DFT results

r2SCAN+rVV10 gives an unsupported 3-cation-layer (001) slab cleaved from ferroelectric o-ZrO$_2$ (Pca21) (polar c axis, bare surfaces) (remark: not checked against measurements; includes the effect of the field from its faces' net charge; it may have no barrier to the lower form; only metastable) a surface excess energy per unit area relative to the parent crystal, averaged over both sides of 2.425 J m⁻², an E − E(bulk monoclinic P21/c) of 1381.4 meV per cation and an E − E$_{min}$ (E$_{min}$: lowest energy found for this film) of 417 meV per cation.
one-shot HSE06 on r2SCAN+rVV10 orbitals and geometries gives a vacuum-separated Hf$_{0.5}$Zr$_{0.5}$O$_2$ (001) slab containing 6 cation planes and constructed from the tetragonal structure (space group P42/nmc) (orientation referred to a 3.6 × 3.6 × 5.2 Å cell, alternate Hf and Zr planes, in-plane dimensions relaxed with areas kept as cut, clean slab) (remark: not checked against measurements; the film left that phase as it relaxed, and what it became depends on the search) a surface excess energy per unit area relative to the parent crystal, averaged over both sides of 0.629 J m⁻² and an E − E(bulk monoclinic P21/c) of 293.2 meV per cation.
one-shot HSE06 on r2SCAN+rVV10 orbitals and geometries predicts that a vacuum-separated HfO$_2$ (001) slab containing 6 cation planes and constructed from the tetragonal structure (space group P42/nmc) (Miller indices referred to a 3.6 × 3.6 × 5.2 Å cell, 2 H$_2$O adsorbed per 25 Å² surface cell on each side) (remark: not checked against measurements; the film left that phase as it relaxed, and what it became depends on the search) has a slab energy in excess of the bulk crystal and free H$_2$O at 0 K, divided by the total area of both surfaces of -0.446 J m⁻² and an excess energy over the bulk monoclinic (P21/c) polymorph and free H$_2$O molecules at 0 K of 37.4 meV per cation.